Relaxed structures from a DFT study of the etch step *ZnF2 + *O + HF(g) + HF(g) → *ZnF2-F + *O-H + HF(g), where F is shared with Zn and Zn (HF splitting its H-F bond over ZnF2 and O, with a second HF as the proton's relay) on fluorinated wurtzite ZnO(0001), with 5.6 bridging F per nm²

They can include metastable forms, forms that only their symmetry keeps from distorting, and reference structures, such as a clean host or a free molecule. Many lattices were held, and may come from another functional. Learned potentials proposed many of the starting structures, and made any amorphous part.

A slab (8 F, 8 H, 48 O and 48 Zn atoms), relaxed in r2SCAN+rVV10 with the first 54 atoms held:
112
Lattice="11.174 0 0 -5.587 9.677 0 0 0 27.5" pbc="T T F"
H 0.863 1.576 6
H 6.45 1.576 6
H 0.863 4.802 6
H 6.45 4.801 6
H 0.863 8.027 6
H 6.45 8.027 6
O 0.86 1.577 6.964
O 6.447 1.577 6.964
O 3.672 3.197 6.997
O 9.259 3.197 6.997
O 0.86 4.803 6.964
O 6.447 4.803 6.964
O -1.915 6.423 6.997
O 3.672 6.423 6.997
O 0.86 8.028 6.964
O 6.447 8.029 6.964
O -1.915 9.648 6.997
O 3.672 9.649 6.997
Zn 4.475 1.585 7.592
Zn 10.062 1.585 7.592
Zn 1.898 3.19 7.625
Zn 7.486 3.19 7.625
Zn -1.112 4.81 7.592
Zn 4.475 4.81 7.592
Zn -3.689 6.416 7.625
Zn 1.899 6.416 7.625
Zn -1.112 8.036 7.592
Zn 4.475 8.036 7.592
Zn -3.689 9.642 7.625
Zn 1.898 9.642 7.625
O 4.606 1.587 9.586
O 10.193 1.587 9.586
O 1.751 3.179 9.559
O 7.339 3.179 9.559
O -0.981 4.812 9.586
O 4.606 4.812 9.586
O 1.752 6.405 9.559
O 7.339 6.405 9.559
O -0.981 8.038 9.586
O 4.606 8.038 9.586
O -3.836 9.63 9.559
O 1.751 9.63 9.559
Zn 3.638 3.2 10.166
Zn 9.225 3.2 10.166
Zn -1.949 6.425 10.166
Zn 3.638 6.425 10.166
Zn -1.949 9.651 10.166
Zn 3.638 9.651 10.166
Zn 0.864 1.565 10.272
Zn 6.451 1.565 10.272
Zn 0.864 4.791 10.272
Zn 6.451 4.79 10.272
Zn 0.864 8.016 10.272
Zn 6.451 8.016 10.272
O 3.606 3.184 12.122
O 3.559 6.396 12.148
O -2 6.453 12.139
O -1.987 9.67 12.119
O 3.61 9.671 12.144
O 0.887 1.519 12.211
O 6.462 1.578 12.226
O 9.235 3.198 12.157
O 0.886 4.814 12.246
O 6.449 4.78 12.228
O 0.889 8.028 12.248
O 6.439 7.987 12.21
Zn 4.539 4.792 12.741
Zn -1.024 4.852 12.717
Zn 4.535 8.017 12.688
Zn -1.031 8.076 12.721
Zn 4.555 1.584 12.771
Zn 10.186 1.575 12.766
Zn 1.778 3.16 12.825
Zn 7.391 3.181 12.915
Zn 7.349 6.393 12.924
Zn -3.786 9.579 12.924
Zn 1.794 9.658 12.932
Zn 1.77 6.423 13.002
O 4.456 8.007 14.613
O -0.9 1.608 14.742
O 4.564 1.606 14.697
O 4.5 4.787 14.681
O -1.08 4.979 14.66
O -1.062 8.163 14.652
O 1.899 2.868 14.772
O 7.446 0.043 14.929
O 7.51 3.185 14.885
O 7.326 6.336 14.923
O -3.774 9.361 14.862
O 1.749 6.521 15.071
Zn -1.748 3.263 15.195
H 1.264 3.358 15.328
Zn -1.994 6.608 15.275
Zn 3.747 9.666 15.311
Zn 3.691 6.4 15.379
Zn 3.658 0.074 15.51
Zn 6.359 1.63 15.549
Zn 3.798 3.191 15.503
Zn 6.322 4.739 15.531
Zn 6.211 7.903 15.538
Zn 0.675 8.234 15.552
Zn 0.837 1.211 15.656
Zn 0.459 5.319 15.851
F 0.091 3.557 16.558
F 5.422 0.035 16.703
F 5.631 3.215 16.689
F 5.269 6.434 16.674
F 5.264 9.512 16.69
F -0.557 6.701 16.81
F 2.412 1.192 16.992
F 2.913 3.422 17.337
H 2.649 2.424 17.358

A slab (8 F, 8 H, 48 O and 48 Zn atoms), relaxed in r2SCAN+rVV10 with the first 54 atoms held:
112
Lattice="11.174 0 0 -5.587 9.677 0 0 0 27.5" pbc="T T F"
H 0.863 1.576 6
H 6.45 1.576 6
H 0.863 4.802 6
H 6.45 4.801 6
H 0.863 8.027 6
H 6.45 8.027 6
O 0.86 1.577 6.964
O 6.447 1.577 6.964
O 3.672 3.197 6.997
O 9.259 3.197 6.997
O 0.86 4.803 6.964
O 6.447 4.803 6.964
O -1.915 6.423 6.997
O 3.672 6.423 6.997
O 0.86 8.028 6.964
O 6.447 8.029 6.964
O -1.915 9.648 6.997
O 3.672 9.649 6.997
Zn 4.475 1.585 7.592
Zn 10.062 1.585 7.592
Zn 1.898 3.19 7.625
Zn 7.486 3.19 7.625
Zn -1.112 4.81 7.592
Zn 4.475 4.81 7.592
Zn -3.689 6.416 7.625
Zn 1.899 6.416 7.625
Zn -1.112 8.036 7.592
Zn 4.475 8.036 7.592
Zn -3.689 9.642 7.625
Zn 1.898 9.642 7.625
O 4.606 1.587 9.586
O 10.193 1.587 9.586
O 1.751 3.179 9.559
O 7.339 3.179 9.559
O -0.981 4.812 9.586
O 4.606 4.812 9.586
O 1.752 6.405 9.559
O 7.339 6.405 9.559
O -0.981 8.038 9.586
O 4.606 8.038 9.586
O -3.836 9.63 9.559
O 1.751 9.63 9.559
Zn 3.638 3.2 10.166
Zn 9.225 3.2 10.166
Zn -1.949 6.425 10.166
Zn 3.638 6.425 10.166
Zn -1.949 9.651 10.166
Zn 3.638 9.651 10.166
Zn 0.864 1.565 10.272
Zn 6.451 1.565 10.272
Zn 0.864 4.791 10.272
Zn 6.451 4.79 10.272
Zn 0.864 8.016 10.272
Zn 6.451 8.016 10.272
O 3.615 3.179 12.107
O -1.974 9.649 12.12
O 3.65 9.673 12.149
O 0.898 1.519 12.21
O 6.461 1.578 12.208
O 9.233 3.202 12.185
O 0.886 4.828 12.246
O 6.42 4.791 12.218
O -1.989 6.435 12.153
O 3.56 6.392 12.154
O 6.434 7.984 12.208
O 0.891 8.044 12.254
Zn 4.538 8 12.72
Zn 4.552 1.583 12.763
Zn 10.21 1.58 12.787
Zn 1.796 3.17 12.797
Zn 4.521 4.781 12.792
Zn -1.006 4.855 12.763
Zn -1.03 8.062 12.754
Zn 7.411 0.002 12.892
Zn 7.351 3.193 12.875
Zn 7.345 6.387 12.912
Zn -3.777 9.57 12.911
Zn 1.775 6.434 13.003
O 4.578 1.581 14.668
O 1.822 2.936 14.742
O 4.409 4.701 14.715
O -1.035 4.904 14.738
O 4.431 7.972 14.652
O -1.035 8.088 14.697
O -0.853 1.661 14.79
O -3.76 9.335 14.842
O 7.527 0.138 14.877
O 7.415 3.222 14.852
O 7.292 6.304 14.893
Zn 9.296 3.234 15.062
O 1.723 6.602 15.074
H 1.221 3.545 15.191
Zn 9.408 0.003 15.315
Zn -2.057 6.56 15.327
Zn 3.664 6.334 15.429
Zn 0.766 8.339 15.42
Zn 3.696 0.04 15.508
Zn 6.343 1.648 15.538
Zn 6.219 4.74 15.549
Zn 6.216 7.895 15.524
Zn 0.964 1.249 15.643
Zn 3.709 3.056 15.656
Zn 0.385 5.525 15.945
F 5.537 0.007 16.677
F 2.701 1.417 16.72
F 5.568 3.174 16.72
F 5.302 6.401 16.674
F 5.364 9.55 16.674
F 0.693 3.926 16.981
F -0.925 6.533 16.965
H 1.978 4.102 17.236
F 2.963 4.359 17.168

A slab (8 F, 8 H, 48 O and 48 Zn atoms), relaxed in r2SCAN+rVV10 with the first 54 atoms held:
112
Lattice="11.174 0 0 -5.587 9.677 0 0 0 27.5" pbc="T T F"
H 0.863 1.576 6
H 6.45 1.576 6
H 0.863 4.802 6
H 6.45 4.801 6
H 0.863 8.027 6
H 6.45 8.027 6
O 0.86 1.577 6.964
O 6.447 1.577 6.964
O 3.672 3.197 6.997
O 9.259 3.197 6.997
O 0.86 4.803 6.964
O 6.447 4.803 6.964
O -1.915 6.423 6.997
O 3.672 6.423 6.997
O 0.86 8.028 6.964
O 6.447 8.029 6.964
O -1.915 9.648 6.997
O 3.672 9.649 6.997
Zn 4.475 1.585 7.592
Zn 10.062 1.585 7.592
Zn 1.898 3.19 7.625
Zn 7.486 3.19 7.625
Zn -1.112 4.81 7.592
Zn 4.475 4.81 7.592
Zn -3.689 6.416 7.625
Zn 1.899 6.416 7.625
Zn -1.112 8.036 7.592
Zn 4.475 8.036 7.592
Zn -3.689 9.642 7.625
Zn 1.898 9.642 7.625
O 4.606 1.587 9.586
O 10.193 1.587 9.586
O 1.751 3.179 9.559
O 7.339 3.179 9.559
O -0.981 4.812 9.586
O 4.606 4.812 9.586
O 1.752 6.405 9.559
O 7.339 6.405 9.559
O -0.981 8.038 9.586
O 4.606 8.038 9.586
O -3.836 9.63 9.559
O 1.751 9.63 9.559
Zn 3.638 3.2 10.166
Zn 9.225 3.2 10.166
Zn -1.949 6.425 10.166
Zn 3.638 6.425 10.166
Zn -1.949 9.651 10.166
Zn 3.638 9.651 10.166
Zn 0.864 1.565 10.272
Zn 6.451 1.565 10.272
Zn 0.864 4.791 10.272
Zn 6.451 4.79 10.272
Zn 0.864 8.016 10.272
Zn 6.451 8.016 10.272
O 3.605 3.181 12.148
O 9.196 3.165 12.135
O 3.619 6.426 12.139
O 3.598 9.65 12.123
O 0.9 1.554 12.237
O 6.442 1.555 12.207
O 0.842 4.838 12.243
O 6.455 4.833 12.208
O -1.983 6.382 12.156
O 0.87 8.028 12.211
O 6.465 8.022 12.237
O -1.967 9.657 12.154
Zn 10.154 1.555 12.741
Zn 4.564 4.803 12.729
Zn -1.03 8.017 12.708
Zn 4.577 1.584 12.816
Zn 7.339 3.185 12.845
Zn -1.062 4.764 12.789
Zn 4.552 8.057 12.754
Zn 1.77 3.214 12.852
Zn 1.808 6.452 12.905
Zn -3.774 9.604 12.942
Zn 1.788 9.638 12.93
Zn 7.373 6.414 12.954
O -1.064 7.982 14.644
O 10.25 1.544 14.682
O 4.525 4.783 14.671
O 4.522 8.113 14.685
O 4.584 1.638 14.777
O 7.278 3.235 14.771
O -1.101 4.63 14.779
O 1.701 3.299 14.863
O 1.857 6.478 14.903
O 1.782 9.589 14.869
O 7.415 6.418 14.955
O -3.73 9.578 14.969
Zn 0.901 1.582 15.309
Zn 9.117 3.002 15.313
Zn 3.597 3.21 15.287
Zn -1.858 6.357 15.333
Zn 3.763 6.445 15.323
Zn 0.74 4.946 15.373
Zn -1.793 9.639 15.364
Zn 9.241 0.04 15.499
Zn 6.319 4.806 15.526
Zn 0.715 8.052 15.525
Zn 6.284 7.988 15.56
Zn 6.465 1.568 15.676
F -0.211 6.352 16.616
F 5.347 6.383 16.641
F 8.411 1.63 16.661
F -0.221 9.58 16.679
F 5.927 3.313 17.009
F 5.182 9.265 16.961
H 0.131 0.656 17.304
F 0.647 1.585 17.311
H 4.75 3.35 17.313
F 3.67 3.362 17.289

A slab (8 F, 8 H, 48 O and 48 Zn atoms), relaxed in r2SCAN+rVV10 with the first 54 atoms held:
112
Lattice="11.174 0 0 -5.587 9.677 0 0 0 27.5" pbc="T T F"
H 0.863 1.576 6
H 6.45 1.576 6
H 0.863 4.802 6
H 6.45 4.801 6
H 0.863 8.027 6
H 6.45 8.027 6
O 0.86 1.577 6.964
O 6.447 1.577 6.964
O 3.672 3.197 6.997
O 9.259 3.197 6.997
O 0.86 4.803 6.964
O 6.447 4.803 6.964
O -1.915 6.423 6.997
O 3.672 6.423 6.997
O 0.86 8.028 6.964
O 6.447 8.029 6.964
O -1.915 9.648 6.997
O 3.672 9.649 6.997
Zn 4.475 1.585 7.592
Zn 10.062 1.585 7.592
Zn 1.898 3.19 7.625
Zn 7.486 3.19 7.625
Zn -1.112 4.81 7.592
Zn 4.475 4.81 7.592
Zn -3.689 6.416 7.625
Zn 1.899 6.416 7.625
Zn -1.112 8.036 7.592
Zn 4.475 8.036 7.592
Zn -3.689 9.642 7.625
Zn 1.898 9.642 7.625
O 4.606 1.587 9.586
O 10.193 1.587 9.586
O 1.751 3.179 9.559
O 7.339 3.179 9.559
O -0.981 4.812 9.586
O 4.606 4.812 9.586
O 1.752 6.405 9.559
O 7.339 6.405 9.559
O -0.981 8.038 9.586
O 4.606 8.038 9.586
O -3.836 9.63 9.559
O 1.751 9.63 9.559
Zn 3.638 3.2 10.166
Zn 9.225 3.2 10.166
Zn -1.949 6.425 10.166
Zn 3.638 6.425 10.166
Zn -1.949 9.651 10.166
Zn 3.638 9.651 10.166
Zn 0.864 1.565 10.272
Zn 6.451 1.565 10.272
Zn 0.864 4.791 10.272
Zn 6.451 4.79 10.272
Zn 0.864 8.016 10.272
Zn 6.451 8.016 10.272
O 3.622 3.168 12.139
O 9.221 3.177 12.127
O 3.646 6.418 12.13
O 3.577 9.662 12.136
O 0.897 1.584 12.228
O 6.45 1.565 12.215
O 0.857 4.806 12.238
O 6.444 4.855 12.203
O -1.974 6.394 12.168
O 0.864 8.037 12.231
O 6.456 8.02 12.23
O -1.987 9.658 12.155
Zn -1.048 8.039 12.722
Zn 4.548 8.065 12.744
Zn 4.572 1.579 12.829
Zn 10.164 1.561 12.753
Zn 7.361 3.214 12.79
Zn -1.042 4.774 12.788
Zn 4.558 4.778 12.762
Zn 1.823 6.422 12.825
Zn 1.818 3.203 12.915
Zn -3.814 9.627 12.92
Zn 7.373 6.421 12.962
Zn 1.775 9.656 12.957
O 10.252 1.555 14.689
O 7.366 3.34 14.705
O 4.499 4.745 14.694
O -1.06 8.031 14.69
O 4.472 8.135 14.673
O 4.637 1.527 14.775
O -1.045 4.672 14.784
O 1.894 6.428 14.812
O 1.819 3.286 14.902
O -3.853 9.597 14.921
O 7.428 6.449 14.962
O 1.695 9.606 14.952
Zn 9.174 3.044 15.304
Zn -1.844 6.37 15.345
Zn 3.785 6.436 15.28
Zn 0.772 7.941 15.337
Zn -1.939 9.629 15.341
Zn 0.911 1.642 15.393
Zn 0.812 4.895 15.353
Zn 9.21 0.069 15.51
Zn 6.315 4.836 15.53
Zn 6.503 1.741 15.554
Zn 3.786 3.14 15.562
Zn 6.245 8.016 15.555
F 8.36 1.702 16.63
F -0.106 6.407 16.569
F 5.349 6.432 16.627
F 5.645 3.261 16.691
F 5.053 9.29 16.975
F 3.033 2.291 17.214
F 3.802 0.152 17.292
H -0.118 0.746 17.316
F 0.296 1.715 17.318
H 3.429 1.255 17.369

A slab (8 F, 8 H, 48 O and 48 Zn atoms), relaxed in r2SCAN+rVV10 with the first 54 atoms held:
112
Lattice="11.174 0 0 -5.587 9.677 0 0 0 27.5" pbc="T T F"
H 0.863 1.576 6
H 6.45 1.576 6
H 0.863 4.802 6
H 6.45 4.801 6
H 0.863 8.027 6
H 6.45 8.027 6
O 0.86 1.577 6.964
O 6.447 1.577 6.964
O 3.672 3.197 6.997
O 9.259 3.197 6.997
O 0.86 4.803 6.964
O 6.447 4.803 6.964
O -1.915 6.423 6.997
O 3.672 6.423 6.997
O 0.86 8.028 6.964
O 6.447 8.029 6.964
O -1.915 9.648 6.997
O 3.672 9.649 6.997
Zn 4.475 1.585 7.592
Zn 10.062 1.585 7.592
Zn 1.898 3.19 7.625
Zn 7.486 3.19 7.625
Zn -1.112 4.81 7.592
Zn 4.475 4.81 7.592
Zn -3.689 6.416 7.625
Zn 1.899 6.416 7.625
Zn -1.112 8.036 7.592
Zn 4.475 8.036 7.592
Zn -3.689 9.642 7.625
Zn 1.898 9.642 7.625
O 4.606 1.587 9.586
O 10.193 1.587 9.586
O 1.751 3.179 9.559
O 7.339 3.179 9.559
O -0.981 4.812 9.586
O 4.606 4.812 9.586
O 1.752 6.405 9.559
O 7.339 6.405 9.559
O -0.981 8.038 9.586
O 4.606 8.038 9.586
O -3.836 9.63 9.559
O 1.751 9.63 9.559
Zn 3.638 3.2 10.166
Zn 9.225 3.2 10.166
Zn -1.949 6.425 10.166
Zn 3.638 6.425 10.166
Zn -1.949 9.651 10.166
Zn 3.638 9.651 10.166
Zn 0.864 1.565 10.272
Zn 6.451 1.565 10.272
Zn 0.864 4.791 10.272
Zn 6.451 4.79 10.272
Zn 0.864 8.016 10.272
Zn 6.451 8.016 10.272
O 3.599 3.169 12.136
O 9.197 3.189 12.126
O -1.977 9.647 12.14
O 0.891 1.585 12.211
O 6.452 1.558 12.213
O 0.862 4.808 12.239
O 6.423 4.844 12.202
O -1.979 6.395 12.161
O 3.667 6.462 12.152
O 0.87 8.036 12.229
O 6.438 8.008 12.239
O 3.591 9.649 12.156
Zn 10.163 1.577 12.727
Zn -1.04 8.031 12.715
Zn 4.564 1.581 12.797
Zn 7.337 3.213 12.801
Zn -1.042 4.777 12.776
Zn 4.533 4.784 12.756
Zn 1.835 6.424 12.821
Zn 1.797 3.189 12.934
Zn 7.368 6.406 12.945
Zn 4.563 8.091 12.862
Zn -3.814 9.628 12.881
Zn 1.78 9.653 12.959
O 4.625 1.511 14.736
O -0.919 1.628 14.653
O 7.314 3.322 14.725
O 4.429 4.715 14.68
O -1.037 8.009 14.683
O -1.048 4.686 14.768
O 1.915 6.435 14.81
O -3.82 9.577 14.841
O 1.748 3.251 14.915
O 7.438 6.361 14.94
O 4.545 8.194 14.851
O 1.722 9.605 14.957
Zn 9.142 3.078 15.267
Zn 0.813 4.902 15.33
Zn -1.838 6.368 15.35
Zn 3.797 6.439 15.308
Zn 0.792 7.944 15.342
Zn -1.938 9.61 15.28
Zn 9.254 0.173 15.526
Zn 0.896 1.557 15.49
Zn 3.701 3.079 15.536
Zn 6.237 4.778 15.536
Zn 6.466 1.709 15.552
Zn 6.396 7.924 15.56
F 8.35 1.719 16.625
F 5.308 6.27 16.643
F -0.085 6.397 16.569
F 5.488 3.166 16.689
F -0.17 0.631 16.983
F 2.693 1.955 16.994
F 4.004 0.108 17.265
H 3.397 0.994 17.304
H -5.005 9.37 17.398
F -4.394 8.527 17.46

A slab (8 F, 8 H, 48 O and 48 Zn atoms), relaxed in r2SCAN+rVV10 with the first 54 atoms held:
112
Lattice="11.174 0 0 -5.587 9.677 0 0 0 27.5" pbc="T T F"
H 0.863 1.576 6
H 6.45 1.576 6
H 0.863 4.802 6
H 6.45 4.801 6
H 0.863 8.027 6
H 6.45 8.027 6
O 0.86 1.577 6.964
O 6.447 1.577 6.964
O 3.672 3.197 6.997
O 9.259 3.197 6.997
O 0.86 4.803 6.964
O 6.447 4.803 6.964
O -1.915 6.423 6.997
O 3.672 6.423 6.997
O 0.86 8.028 6.964
O 6.447 8.029 6.964
O -1.915 9.648 6.997
O 3.672 9.649 6.997
Zn 4.475 1.585 7.592
Zn 10.062 1.585 7.592
Zn 1.898 3.19 7.625
Zn 7.486 3.19 7.625
Zn -1.112 4.81 7.592
Zn 4.475 4.81 7.592
Zn -3.689 6.416 7.625
Zn 1.899 6.416 7.625
Zn -1.112 8.036 7.592
Zn 4.475 8.036 7.592
Zn -3.689 9.642 7.625
Zn 1.898 9.642 7.625
O 4.606 1.587 9.586
O 10.193 1.587 9.586
O 1.751 3.179 9.559
O 7.339 3.179 9.559
O -0.981 4.812 9.586
O 4.606 4.812 9.586
O 1.752 6.405 9.559
O 7.339 6.405 9.559
O -0.981 8.038 9.586
O 4.606 8.038 9.586
O -3.836 9.63 9.559
O 1.751 9.63 9.559
Zn 3.638 3.2 10.166
Zn 9.225 3.2 10.166
Zn -1.949 6.425 10.166
Zn 3.638 6.425 10.166
Zn -1.949 9.651 10.166
Zn 3.638 9.651 10.166
Zn 0.864 1.565 10.272
Zn 6.451 1.565 10.272
Zn 0.864 4.791 10.272
Zn 6.451 4.79 10.272
Zn 0.864 8.016 10.272
Zn 6.451 8.016 10.272
O 3.581 3.185 12.137
O 9.162 3.191 12.14
O -1.993 6.433 12.137
O 3.578 6.409 12.133
O 3.602 9.643 12.126
O -1.998 9.652 12.127
O 0.877 1.574 12.222
O 6.473 1.573 12.241
O 0.872 4.802 12.232
O 6.471 4.796 12.241
O 0.868 8.017 12.234
O 6.471 8.019 12.221
Zn 4.554 1.575 12.713
Zn 10.147 1.583 12.708
Zn -1.041 4.807 12.696
Zn 4.551 4.798 12.691
Zn 4.56 8.021 12.681
Zn -1.043 8.052 12.736
Zn 1.764 3.183 12.947
Zn 7.373 6.419 12.946
Zn -3.804 9.637 12.944
Zn 1.796 9.621 12.921
Zn 7.364 3.186 12.973
Zn 1.772 6.411 12.963
O 10.126 1.59 14.64
O -1.089 4.816 14.629
O 4.539 4.779 14.632
O 4.542 8.002 14.611
O 4.56 1.595 14.654
O -1.075 8.103 14.676
O 1.772 3.199 14.947
O -3.811 9.631 14.908
O 1.853 9.592 14.913
O 7.353 3.181 15.018
O 1.799 6.404 14.97
O 7.403 6.426 14.953
Zn 3.672 3.183 15.274
Zn 9.298 3.191 15.327
Zn 3.715 6.404 15.305
Zn -1.86 6.455 15.31
Zn 3.756 9.629 15.296
Zn 3.677 0.029 15.433
Zn 6.34 1.494 15.463
Zn 6.291 4.848 15.521
Zn 6.293 8.042 15.528
Zn 0.718 1.563 15.596
Zn 0.666 4.798 15.554
Zn 0.699 8.028 15.556
F -0.28 6.425 16.648
F 5.318 6.395 16.636
F 5.308 9.623 16.648
F 5.462 0.014 16.664
F -0.293 3.21 16.658
F 5.184 3.274 16.803
F 2.805 1.126 17.155
H 3.412 1.508 17.868
H 4.757 2.719 17.923
F 4.276 2.191 18.65

A slab (7 F, 7 H, 48 O and 48 Zn atoms), relaxed in r2SCAN+rVV10 with the first 54 atoms held:
110
Lattice="11.174 0 0 -5.587 9.677 0 0 0 27.5" pbc="T T F"
H 0.863 1.576 6
H 6.45 1.576 6
H 0.863 4.802 6
H 6.45 4.801 6
H 0.863 8.027 6
H 6.45 8.027 6
O 0.86 1.577 6.964
O 6.447 1.577 6.964
O 3.672 3.197 6.997
O 9.259 3.197 6.997
O 0.86 4.803 6.964
O 6.447 4.803 6.964
O -1.915 6.423 6.997
O 3.672 6.423 6.997
O 0.86 8.028 6.964
O 6.447 8.029 6.964
O -1.915 9.648 6.997
O 3.672 9.649 6.997
Zn 4.475 1.585 7.592
Zn 10.062 1.585 7.592
Zn 1.898 3.19 7.625
Zn 7.486 3.19 7.625
Zn -1.112 4.81 7.592
Zn 4.475 4.81 7.592
Zn -3.689 6.416 7.625
Zn 1.899 6.416 7.625
Zn -1.112 8.036 7.592
Zn 4.475 8.036 7.592
Zn -3.689 9.642 7.625
Zn 1.898 9.642 7.625
O 4.606 1.587 9.586
O 10.193 1.587 9.586
O 1.751 3.179 9.559
O 7.339 3.179 9.559
O -0.981 4.812 9.586
O 4.606 4.812 9.586
O 1.752 6.405 9.559
O 7.339 6.405 9.559
O -0.981 8.038 9.586
O 4.606 8.038 9.586
O -3.836 9.63 9.559
O 1.751 9.63 9.559
Zn 3.638 3.2 10.166
Zn 9.225 3.2 10.166
Zn -1.949 6.425 10.166
Zn 3.638 6.425 10.166
Zn -1.949 9.651 10.166
Zn 3.638 9.651 10.166
Zn 0.864 1.565 10.272
Zn 6.451 1.565 10.272
Zn 0.864 4.791 10.272
Zn 6.451 4.79 10.272
Zn 0.864 8.016 10.272
Zn 6.451 8.016 10.272
O 3.61 3.178 12.109
O -2.003 6.443 12.144
O -1.986 9.643 12.115
O 3.644 9.673 12.145
O 0.894 1.524 12.208
O 6.481 1.582 12.206
O 9.225 3.197 12.178
O 0.874 4.833 12.239
O 6.42 4.785 12.233
O 3.559 6.391 12.162
O 6.44 7.988 12.211
O 0.885 8.042 12.255
Zn 4.563 1.571 12.717
Zn -1.025 4.854 12.743
Zn 4.542 8.009 12.702
Zn 10.203 1.581 12.788
Zn 1.778 3.181 12.797
Zn 4.518 4.776 12.788
Zn -1.038 8.06 12.756
Zn 7.363 3.191 12.91
Zn 7.345 6.389 12.925
Zn -3.784 9.582 12.926
Zn 1.821 9.672 12.903
Zn 1.763 6.431 13.001
O 4.645 1.526 14.618
O 4.46 7.992 14.636
O 1.897 2.937 14.722
O 4.391 4.7 14.731
O -1.081 4.939 14.694
O -1.039 8.092 14.696
O -0.848 1.652 14.781
O 7.531 0.092 14.888
O 7.438 3.212 14.904
O 7.292 6.315 14.915
O -3.758 9.365 14.861
Zn -1.821 3.247 15.119
O 1.724 6.565 15.083
Zn 9.412 0.01 15.319
H 1.303 3.43 15.331
Zn -2.041 6.562 15.339
Zn 3.674 6.376 15.365
Zn 3.707 0.038 15.496
Zn 6.371 1.623 15.543
Zn 3.74 2.991 15.531
Zn 6.229 7.912 15.532
Zn 0.751 8.295 15.453
Zn 6.221 4.74 15.554
Zn 0.961 1.282 15.682
Zn 0.414 5.4 15.912
F 5.547 0.01 16.686
F 2.765 1.464 16.701
F 5.46 3.18 16.7
F 0.457 3.654 16.659
F 5.272 6.391 16.669
F 5.368 9.548 16.687
F -0.813 6.535 16.929
